DFT results

Crystal & Symmetry & Method & Calculated smallest direct gap [eV] \\
\hline
Pb6CdS7 & I4/mmm & AM05 & 0.768 \\